crystal & symmetry & case & theory & remark & surface energy [J/m2] \\
\hline
Cu5Pd6V & Cmmm, orthorhombic & (010) facet, 11.7-Å-thick slab & optPBE-vdW & doubtful: it includes the strain energy of another functional's geometry & 1.52 \\
AsCo2LaN & Cmcm, orthorhombic & (100) facet, 3.7-Å-thick slab & r2SCAN+rVV10 & - & 1.60 \\